Simulation summary

* FeCo [P4mm]: r2SCAN average net Bader charge per Fe atom 0.20 e, average net Bader charge per Co atom -0.20 e